Computed values

With LAK on r2SCAN geometries, we obtain for a Ga atom (bonded to 4 O; 3.21 Å from the defect) at an O vacancy holding two H (charge +2; as one H on metal and a hydroxyl; the missing O was bonded to 2 Ga and 2 Zn; nearest metals Ga at 1.8 Å, Ga at 1.9 Å, Zn at 2.6 Å, Zn at 3.4 Å and Zn at 3.6 Å) in amorphous InGaZnO4 of low density (5.24 g/cm³) (remark: such values missed their lab check; a learned potential made the glass; includes a lasting rearrangement of the glass) a ⁷¹Ga quadrupolar coupling constant C_Q of 17.1 MHz.
With HSE06 on r2SCAN geometries, we obtain for a Ga atom (bonded to 4 O; 3.82 Å from the defect) at an O vacancy holding two H (charge +2; as one H on metal and a hydroxyl; the missing O was bonded to 2 Ga and 1 Zn; nearest metals Ga at 1.4 Å, Zn at 1.9 Å, Ga at 2.3 Å, Zn at 3.6 Å and Zn at 3.6 Å) in amorphous oxide of Ga and Zn in the atomic ratio 1:5 (remark: such values missed their lab check; a learned potential made the glass; includes a lasting rearrangement of the glass) a ⁷¹Ga quadrupolar coupling constant C_Q of 16.4 MHz.
Calculations on a Ga atom (bonded to 5 O at 1.81 to 2.09 Å) in Ga2O3 in the amorphous phase (quenched sample no. 3, free of defects) with LAK on r2SCAN geometries (remark: such values missed their lab check; a learned potential made the glass) yield a ⁷¹Ga quadrupolar coupling constant C_Q of -23.6 MHz.
Calculations on a Ga atom (bonded to 5 O; 3.82 Å from the defect) at interstitial H (charge -1; as a hydroxyl; nearest metals Ga at 2.4 Å, Ga at 2.4 Å, Zn at 2.9 Å, Ga at 2.9 Å and Ga at 3.3 Å) in amorphous oxide of Ga and Zn in the atomic ratio 5:1 with LAK on r2SCAN geometries (remark: such values missed their lab check; a learned potential made the glass; metals trap two of the electrons, and in HSE06 such forms are almost never as stable as charge +1) yield a ⁷¹Ga quadrupolar coupling constant C_Q of 10.3 MHz.